Computed values

We ran ωB97M-V//ωB97X-D3(BJ) on the gas-phase dissociative electron attachment e⁻ + SbH2(OEt) → SbH2 + OEt⁻ (remark: not checked against measurements) and found that its thermochemical threshold energy at 0 K is 1.11 eV.
When HfF4 adsorbed on amorphous SiO2 with 2.1 OSiMe3 and 2.1 OH per nm² (coverage 0.69 per nm², intact) is calculated with r²SCAN+rVV10 (remark: distant slab atoms move, so it may depend on the cell's size; one small patch, and a learned potential made the glass; the surface is metastable, as it has a lower form), the net Bader charge on the adsorbate is -0.11 e and the vacuum level shift on adsorption is 0.49 eV.
We ran LC-ωPBE-D3(BJ)/SMD//B3LYP-D4 on the aqueous cleavage of the Si-N bond of Si(OH)3-NHSi(CH3)3 (a cluster model of SiCN) by acid hydrolysis with H3O⁺ (3 further explicit waters, etchant at 1 mol/L, associative path) (remark: this method missed its lab check; the change with temperature is unreliable; ωB97M-V's Si-N barriers are far below those from measured etch rates) and found that its log10 of the Eyring rate per bond in s⁻¹ (80 °C, 1 mol/L of etchant) is 4.9 and its log10 of the Eyring rate per bond in s⁻¹ (160 °C, 1 mol/L of etchant) is 4.4.
When polar orthorhombic HfO2 (space group Pca2_1) with 3.12% of the cations replaced by La and 3.12% by Nb (mechanically free, single Hf30LaNbO64 SQS, monodomain, long axis as 1, polarization as 3, sign of P taken from the fluorite reference) is calculated with r²SCAN+rVV10, the clamped-ion piezoelectric constant e33 is 0.62 C/m², the internal-strain part of the piezoelectric constant e33 is -2.13 C/m² and the clamped-ion elastic constant C33 is 447 GPa.
We ran PBEsol on interstitial F at the (114)[1-10] symmetric tilt grain boundary in C11b MoSi2 (one solute atom per 0.81 nm²) (remark: not checked against measurements) and found that its segregation energy from an interstitial site in bulk MoSi2 (negative if bound) (most stable site) is -3.41 eV.
When aqueous [MoO3F(OH)]²⁻ (distorted trigonal bipyramidal, singlet) is calculated with B3LYP-D4/C-PCM with no outer waters, the O-H bond length of the most positive H is 0.971 Å, the zero-point energy is 61.6 kJ/mol and the coordination number of Mo is 5.
When the reaction Si3H8* → SiH3SiH2SiH2* + H* on Si-terminated ZrSi2(021) (axes c < a < b) is calculated with harmonic transition-state theory on optB88-vdW//rev-vdW-DF2 (remark: the same calculation in rev-vdW-DF2 missed its lab check on barriers; a pose with a barely broken bond is lower), the log10 of the forward rate constant in s⁻¹ (200 °C) is 10.8, the log10 of the forward rate constant in s⁻¹ (300 °C) is 11.1 and the log10 of the forward rate constant in s⁻¹ (400 °C) is 11.4.
When Ir substituting for W in amorphous W2N (unweighted average over sites) is calculated with PBEsol on r²SCAN geometries (remark: not checked against measurements; a learned potential made the glass; some hops differ from the host atom's; sites were chosen for an easy hop of the host's atom), the binding energy to a neighbouring W vacancy (positive if they attract) is 0.02 eV.
We ran optB88-vdW//rev-vdW-DF2 on the reaction Al(CH3)3F* → Al(CH3)3* + F* on Al/Rh-terminated RhAl(110) (remark: the same calculation in rev-vdW-DF2 missed its lab check; only an estimate, as no saddle converged) and found that its activation barrier from the adsorbed reactant is 0.18 eV.
We ran r²SCAN+rVV10//rev-vdW-DF2 on the reaction cyclo[CH(CH2CH3)CH2CH2CH2CH2]* → cyclo[C(CH2CH3)CH2CH2CH2CH2]* + H* on Ni(111) (remark: not checked against measurements) and found that its reaction energy (each species adsorbed separately) is 0.50 eV.
We ran PBE0-D3(BJ)//ωB97X-D3(BJ) on the Sr⁺ + H⁻ ion-pair channel in gas-phase electron–SrH collisions (remark: not checked against measurements) and found that its thermochemical threshold energy at 0 K is 6.79 eV.
When an O_i-H_i pair in ordered Hf0.5Zr0.5O2 (Pc) (ferroelectric orthorhombic phase with alternating (001) planes of Hf and Zr, q = +1, at the O site neighboring 2 Zr at 2.04–2.16 Å and 1 Hf at 2.13 Å) is calculated with r²SCAN (remark: such values missed their lab check), the initial-state O 1s binding-energy shift from the perfect crystal (one atom 0.9 Å from the defect's centre) is 1.83 eV, the initial-state O 1s binding-energy shift from the perfect crystal (one atom 1.6 Å from the defect's centre) is 2.38 eV, the initial-state O 1s binding-energy shift from the perfect crystal (one atom 2.1 Å from the defect's centre) is 0.16 eV, the initial-state O 1s binding-energy shift from the perfect crystal (one atom 2.7 Å from the defect's centre) is 0.42 eV, the initial-state O 1s binding-energy shift from the perfect crystal (one atom 2.8 Å from the defect's centre) is 0.15 eV and the initial-state O 1s binding-energy shift from the perfect crystal (one atom 2.9 Å from the defect's centre) is 2.43 eV.
When P at the Σ3 (111)[1-10] symmetric tilt grain boundary in bcc Mo (interstitial solute, areal density 1.45 nm⁻²) is calculated with r²SCAN + Landauer transport (remark: this method missed its lab check on pure metals' clean boundaries; may not be converged), the specific resistance added to the clean boundary's is 0.041 fΩ m², the specific resistance is 0.828 fΩ m², the mean electron reflection probability is 50.1 % and the Landauer conductance per area is 0.6047 ×10¹⁵ S/m².
When the reaction SiHI2* → SiHI* + I* on Si-terminated C49-TiSi2(021) (axes a < c < b) is calculated with optB88-vdW//rev-vdW-DF2 (remark: the same calculation in rev-vdW-DF2 missed its lab check; the surface itself rearranges; the saddle has no imaginary mode on a rigid slab), the activation barrier from the adsorbed reactant is 0.02 eV.
When gaseous MoCl3(NEt2)⁻ (quartet, anion of: trichloro(diethylamido)molybdenum) is calculated with ωB97X-D3(BJ), the zero-point energy is 3.887 eV.
When gaseous TiI4⁻ (doublet, anion of: titanium tetraiodide) is calculated with ωB97X-D3(BJ), the Hirshfeld charge on the Ti atom is 0.11 e, the Hirshfeld charge on each I atom is -0.28 e, the Hirshfeld spin population on the Ti atom is 0.92 and the Hirshfeld spin population on each I atom is 0.02.
When an O atom (bonded to 1 H at 0.96 Å, 1 Al at 1.88 Å and 1 Ga at 1.97 Å; bonded to the added H; 0.4 Å into the amorphous Al2O3 from the interface) at an O vacancy with added 2 H (charge +2; 0.9 Å into the amorphous InGa3Zn2O8 from the interface) in a stack of amorphous InGa3Zn2O8 with an amorphous Al2O3 overlayer is calculated with HSE06 ΔSCF (remark: atoms' shifts narrowly missed their lab check; one small model of the interface; includes a wider rearrangement of the stack; includes this model's interface dipole), the core-level O 1s binding-energy shift (relative to the mean line inside the amorphous InGa3Zn2O8 without the defect) is 0.92 eV.
We ran RPBE//rev-vdW-DF2 on SiI2OCH3(ads) → SiIOCH3(ads) + I(ads) on Si-terminated TaSi2(10-12) and found that its activation barrier from the adsorbed reactant is 0.30 eV.
When the reaction O-H* + HfCl4 → O-HfCl3* + HCl on model of the native oxide film on cobalt, wurtzite CoO(0001) with bridging OH at a surface density of 5.7 nm⁻² (1.40 nm² supercell) is calculated with HSE06-D3(BJ)//r²SCAN+rVV10 (remark: r2SCAN+rVV10 missed its lab check on barriers; includes a rearrangement of the surface; other bonds change too; the products lie above the transition state; the saddle covers only an earlier part of the step; the saddle covers only part of the step), the activation barrier (from the adsorbed state) is 0.60 eV.
We ran r²SCAN+rVV10 on a hexagonal wurtzite AlN(0001) slab between the N-terminated (111) surfaces of two TiN electrodes shorted together (film thickness 8 cation planes, misfit strain taken up by rock-salt TiN, sharp interfaces, no domain walls, P directed away from the interface at plane 1) (remark: not checked against measurements; an electrode reconstructed) and found that its density of states at the Fermi level in cation plane 7 is 0.00023 per eV per cation and its density of states at the Fermi level in cation plane 8 is 0.0023 per eV per cation.
We ran r²SCAN ΔSCF on a Sb_Si-C_Si pair in Si (charge -1, atom: C with 3 Si at 1.87 to 1.89 Å, part of the defect) (remark: such values missed their lab check; one k-point can split like atoms by about 0.3 eV) and found that its core-level C 1s binding-energy shift (relative to C on Si's site at charge 0) is -2.11 eV, its initial-state part of the C 1s shift (relative to C on Si's site at charge 0) is -1.73 eV and its final-state (screening) part of the C 1s shift (relative to C on Si's site at charge 0) is -0.38 eV.
We ran r²SCAN+rVV10 on a T-phase (P42/nmc) ZrO2 (100) film with 8 layers of metal ions and vacuum on both sides (3 oxygen per 37 Å² of each face exchanged for 2 fluorine apiece, indices for lattice parameters 3.6, 3.6 and 5.2 Å) (remark: not checked against measurements; it may have no barrier to the lower form; only metastable) and found that its mean bond length of F bound to 1 cation (at the face with the lower vacuum level) is 1.88 Å, its mean Bader charge of F bound to 1 cation (at the face with the lower vacuum level) is -0.65 e, its mean bond length of F bound to 2 cations (at the face with the lower vacuum level) is 2.16 Å, its mean Bader charge of F bound to 2 cations (at the face with the lower vacuum level) is -0.76 e, its mean bond length of F bound to 3 cations (at the face with the lower vacuum level) is 2.32 Å and its mean Bader charge of F bound to 3 cations (at the face with the lower vacuum level) is -0.77 e.
We ran r²SCAN+rVV10 on Cu-for-Se substitution in a freestanding 2H-phase MoSe2 monolayer (remark: a lower bound, as the guest's own compounds aren't counted; not checked against measurements) and found that its formation energy when neutral (Mo-rich, with Cu from fcc Cu) is 2.55 eV and its formation energy when neutral (Se-rich, with Cu from fcc Cu) is 3.57 eV.
We ran harmonic transition-state theory on RPBE//rev-vdW-DF2 on the reaction Rh(cyclo[CH2CHCHCHCHCH])(MeCp)* → Rh(MeCp)* + cyclo[CH2CHCHCHCHCH]* on Rh(211) and found that its log10 of the backward rate constant in s⁻¹ (300 °C, per site at unit coverages) is 5.0.
We ran PBEsol on HSE06 geometries on a Zn_Ga-N_O pair in InGaZnO4 (P2/m) (Ga/Zn row ordering, +1 charge state, spin-1/2, at the oxygen site with 2 Ga and 2 Zn neighbors at 1.99 Å on average, near-Cs symmetry) (remark: this charge is never the stable one) and found that its net spin on all the Ga atoms is 0.00 electrons, its net spin on all the In atoms is 0.00 electrons, its net spin on all the N atoms is 0.47 electrons, its net spin on all the O atoms is 0.44 electrons and its net spin on all the Zn atoms is 0.08 electrons.
When a P atom (bonded to 3 H, and to Ti of the surface) of intact adsorbed PH3 on clean TiN(100) surface (at a coverage of 0.86/nm²) is calculated with PBEsol ΔSCF on r²SCAN+rVV10 geometries (remark: not checked against measurements), the core-level P 2p3/2 binding-energy shift (relative to P bonded to 3 H in gaseous PH3, after adding the adsorbate-free surface's work function) is -2.45 eV.
When the reaction SiCl4(g) + H* → SiCl3* + HCl(g) (exchange with a surface group; the two bonds swap partners) at a surface Ge atom on H-covered Ge(111) (1.25 nm² cell) is calculated with HSE06-D3(BJ)//r²SCAN+rVV10 with a ωB97M-V cluster correction (remark: not checked against measurements), the adsorption energy before reaction (negative if bound) is -0.35 eV, the reaction energy (from the separated reactants to the separated products) is 0.23 eV, the reaction energy (from the separated reactants to the adsorbed products, before desorption) is 0.01 eV and the desorption energy of the gaseous product is 0.21 eV.
We ran CCSD(T)//ωB97X-D3(BJ) on the gas-phase dissociation IrMe2 → IrMe + CH3 (remark: not checked against measurements) and found that its bond dissociation energy at 0 K is 2.61 eV.
We ran HSE06 on r²SCAN geometries on an O atom (bonded to 2 Ga and 1 Zn at 1.85 to 1.88 Å) in amorphous indium gallium zinc oxide with an atomic ratio of In:Ga:Zn = 1:3:2 (melt-quench model no. 4, without defects) (remark: such values missed their lab check; a learned potential made the glass) and found that its quadrupole coupling C_Q of ¹⁷O is 6.16 MHz.
When CF3C(O)CC(O)CF(O)O* → CF3C(O)CC(O)CFO* + O* on Cu(111) is calculated with rev-vdW-DF2 (remark: not checked against measurements), the reaction energy (each species adsorbed separately) is -0.27 eV.
We ran ωB97X-D3(BJ) on gaseous IrH(CO)⁺ (doublet, cation of: carbonylhydridoiridium) and found that its Ir-H distance is 1.532 Å, its Ir-C distance is 1.840 Å and its C-Ir-H angle is 85 degrees.
When a V_O-N_O pair in sinoite (Si2N2O) (charge state +1, Cs symmetry) is calculated with PBEsol at r²SCAN's lattice (remark: the structure may be metastable in r2SCAN), the mean distance from N to 2 Si neighbours (for the defect's N) is 1.620 Å.